{"compound": "Re", "space_group": "P6₃/mmc, no. 194", "system": "nitrogen diffusing interstitially, rate-limiting transition state for 3D diffusion, N adjacent to 4 Re", "method": "r2SCAN", "d_min(N-Re) [Å]": 1.86, "shortest distance from N to any Re site of the undistorted host lattice [Å]": 1.43, "jump length λ of the nitrogen atom [Å]": 1.65}